DFT results

Mn5Si3-type Y₅Si₃ | r2SCAN meta-GGA | shear elastic modulus: 56.7 GPa | Young's modulus (Y): 136 GPa | Poisson ratio (ν): 0.20 | density: 4.43 g/cm3 | bulk modulus (K): 74.1 GPa | Ranganathan–Ostoja-Starzewski anisotropy index: 0.11 [experiment: density 4.514 g/cm³ (X-ray)]
Eu₂BiS₄ (Pnma, #62) | HSE06 hybrid DFT | computed energy gap: 0.0 eV
SrMnGa₃ (I4̄m2, #119) | r2SCAN meta-GGA | ρλ along the worst axis: 96.3 ×10⁻¹⁶ Ω m²
Na₂TiVO₅ (Cmc2₁, #36) | HSE06 hybrid DFT | highest V on-site moment magnitude within atom-centered spheres: 0.71 μB
Sc₂InP (R3̄m, #166) | r2SCAN meta-GGA | absorption cross section per unit volume of a small sphere in water from 400 to 700 nm: 14 μm²/μm³ | absorption cross section per unit volume of a small sphere in water from 700 to 1350 nm: 6.8 μm²/μm³
Li₃BiBr₆ (C2, #5) | HSE06 hybrid DFT | computed energy gap: 4.1 eV
ScMg₂Pd₂ (C2/m, #12) | r2SCAN meta-GGA | optical reflectivity R at 450 nm: 46 % | optical reflectivity R at 550 nm: 56 % | optical reflectivity R at 633 nm: 64 % | optical reflectivity R at 650 nm: 65 %
Ti₃Mn₂RuSi₃ (Amm2, #38), Mössbauer hyperfine parameters of 99Ru | r2SCAN meta-GGA | isomeric shift of ruthenium referred to Ru metal: -0.18 mm/s | quadrupole coupling eQV_zz at the Ru site: 0.87 mm/s | Ru-site Vzz: 11.2 ×10²¹ V/m² | Ru-site field-gradient asymmetry parameter: 0.17
ScPtCu (Cmcm) | r2SCAN meta-GGA | magnitude of CQ(Cu): 16.5 MHz | highest NQR transition frequency for Cu: 8.28 MHz
HfZn₅ (P6̄2m, #189) | r2SCAN meta-GGA | imaginary part of the interband dielectric function at 0.5 eV: 55 | imaginary part of the interband dielectric function at 0.75 eV: 39 | imaginary part of the interband dielectric function at 1 eV: 32 | imaginary part of the interband dielectric function at 1.25 eV: 28 | imaginary part of the interband dielectric function at 1.5 eV: 23 | imaginary part of the interband dielectric function at 2 eV: 24
Li₂PbOsCl₈ (P1̄, #2) | r2SCAN+rVV10 | 6s orbital population per Pb atom (occupied states): 2.0 | barycentre of the filled part of the Pb 6s band referenced to the valence band edge Ev: -7.09 eV | 6p orbital population per Pb atom (occupied states): 1.2 | 5d orbital population per Os atom (occupied states): 6.1 | barycentre of the filled part of the Os 5d band referenced to the valence band edge Ev: -3.58 eV | 3p orbital population per Cl atom (occupied states): 5.4
Li2Fe2Si4O11 (P-1) | r2SCAN+U | spin splitting between the valence band edges: 1.16 eV | width of the fully spin-polarized energy window above the CBM: 0.11 eV
Sc₄RhCu₂Zn (R3̄m, #166) | r2SCAN meta-GGA | unscreened free-carrier plasma energy ħω_p: 4.46 eV | smallest principal Drude plasma energy ħω_p: 4.21 eV | energy of the lowest-lying plasmon: 13.11 eV | −ε1/ε2 at 633 nm: 0.17 | solar absorptance αs (opaque): 42 % | visible light transmittance of a 10 nm film: 42 %
ScBi₂ (I4/mmm, #139) | r2SCAN+rVV10 | magnitude of CQ(Bi): 483 MHz | highest NQR transition frequency for Bi: 80.5 MHz
CaLaAgFeO6 (Pc) | r2SCAN+U | shear elastic modulus: 44.9 GPa | Young's modulus (Y): 117 GPa | Poisson ratio (ν): 0.31 | density: 5.69 g/cm3 | bulk modulus (K): 87.8 GPa | Ranganathan–Ostoja-Starzewski anisotropy index: 1.4
MgMoRu₂ (Fm3̄m, #225) | r2SCAN meta-GGA | formation enthalpy: -0.1 eV atom⁻¹
Pd₇InAs₂ (I4/mmm, #139) | r2SCAN meta-GGA | imaginary part of the interband dielectric function at 0.5 eV: 49 | imaginary part of the interband dielectric function at 0.75 eV: 38 | imaginary part of the interband dielectric function at 1 eV: 41 | imaginary part of the interband dielectric function at 1.25 eV: 44 | imaginary part of the interband dielectric function at 1.5 eV: 29 | imaginary part of the interband dielectric function at 2 eV: 18
YHf₂Pd₉ (P4/mmm, #123) | r2SCAN meta-GGA | average imaginary part of the interband relative permittivity (800–2500 nm): 5.0
Rb₃K₂InCl₆ (C2/m, #12) | r2SCAN+rVV10 | first-neighbor distance r(K–Cl): 3.13 Å | first-neighbor distance r(In–Cl): 3.18 Å | first-neighbor distance r(Rb–Cl): 3.23 Å
CaPd₂Zn₃ (P6/mmm, #191) | r2SCAN meta-GGA | ρλ along the worst axis: 13.8 ×10⁻¹⁶ Ω m²
MgV₂Se₄ (C2/m, #12) | r2SCAN meta-GGA | hole mass along the b-axis: 1.4 m_e | hole effective mass at 8 degrees from the direction perpendicular to the bc plane: 1.9 m_e | hole effective mass mh* at 8° from [001]: 2.8 m_e
Hf₂ZrPdCu₂Al₃ (Amm2, #38) | r2SCAN meta-GGA | mean net atomic charge of Hf from Bader analysis: 1.50 e | mean net atomic charge of Zr from Bader analysis: 1.49 e | mean net atomic charge of Pd from Bader analysis: -3.20 e | mean net atomic charge of Cu from Bader analysis: -2.30 e | mean net atomic charge of Al from Bader analysis: 1.10 e
Eu2PBr (R-3m) | r2SCAN+rVV10 | magnetic polarization J: 1.44 T | spin polarization at the Fermi level: 96 %
BaIn₂Te₄ (P4/nbm, #125) | r2SCAN+rVV10 | Bader volume averaged over Ba sites: 29.3 Å3 | Bader volume averaged over In sites: 22.2 Å3 | Bader volume averaged over Te sites: 45.7 Å3